Q: What does DFT (PBEsol) give for LaSeH in P-6m2?
A: The bulk elastic modulus is 79 GPa.

Q: What does r2SCAN meta-GGA give for GeSe2 in P3121 (remark: doubtful: the cell is unstable against strain in DFT)?
A: The bulk elastic modulus is 26 GPa.

Q: What does MACE-MPA-0 (machine-learned potential) give for BaIr2In5 in Immm?
A: The bulk elastic modulus is 57 GPa.

Task: estimate the DFT (PBEsol) result for Fe2CrCSn in P4/mmm.
Answer: bulk elastic modulus 196 GPa

Q: What does rVV10 give for C4H10F4SiS2 in P21/c?
A: The bulk elastic modulus is 15 GPa.

Q: What does r2SCAN meta-GGA give for EuMgAl3 in I-4m2?
A: The bulk elastic modulus is 56 GPa.

Q: What does r2SCAN meta-GGA give for HgInPSe in R3m?
A: The bulk elastic modulus is 59 GPa.

Q: What does MACE-MPA-0 (machine-learned potential) give for CaBiTe2Br in C2/m?
A: The bulk elastic modulus is 17 GPa.

Task: estimate the DFT-LDA result for 1T-SnSe2 in P-3m1 (remark: doubtful: it relaxed to a cell whose proportions differ from the given one's by over 8%).
Answer: bulk elastic modulus 47 GPa

Task: estimate the PET-OMat-S (machine-learned potential) result for CuAl4MnSe8 in R3m.
Answer: bulk elastic modulus 70 GPa

Task: estimate the MACE-MPA-0 (machine-learned potential) result for Mg2Zn2TeS3 in Cm.
Answer: bulk elastic modulus 53 GPa

Task: estimate the EAM (force field) result for FeCo3Au3 in Cm.
Answer: bulk elastic modulus 168 GPa

Q: What does MACE-MPA-0 (machine-learned potential) give for MnFe4Pt3 in Pmm2 (remark: not the ground state)?
A: The bulk elastic modulus is 173 GPa.

Q: What does HSE12s give for Mg4Ta2Pd3Pt3 in P4/mmm?
A: The bulk elastic modulus is 141 GPa.

Q: What does HSE06 hybrid DFT give for TiW6Al in R-3m?
A: The bulk elastic modulus is 267 GPa.

Q: What does PET-OMAD-S (machine-learned potential) give for ordered Ta0.5Nb0.5C in C2/m (C2/m order)?
A: The bulk elastic modulus is 290 GPa.

Q: What does DFT (PBEsol) give for Ti2S in P6_3/mmc (on the lattice of Ti2Se)?
A: The bulk elastic modulus is 92 GPa.

Task: estimate the PET-MAD-S 1.6 (machine-learned potential) result for Ba2ZnSO6 in R-3m.
Answer: bulk elastic modulus 124 GPa

Task: estimate the PET-OMat-S (machine-learned potential) result for CeSb5 in C2/m.
Answer: bulk elastic modulus 50 GPa

Q: What does PET-OMAD-S (machine-learned potential) give for KBiN2 in Fd-3m?
A: The bulk elastic modulus is 39 GPa.

Task: estimate the PET-OMat-S (machine-learned potential) result for Zr2IrCo3 in R-3m.
Answer: bulk elastic modulus 180 GPa

Q: What does HSE06 hybrid DFT give for MgCoGe in P4/nmm?
A: The bulk elastic modulus is 101 GPa.

Task: estimate the PET-MAD-S 1.6 (machine-learned potential) result for YAgO2 in P6_3/mmc.
Answer: bulk elastic modulus 113 GPa

Q: What does SevenNet-0 (machine-learned potential) give for Ti2TaRu in Ama2?
A: The bulk elastic modulus is 185 GPa.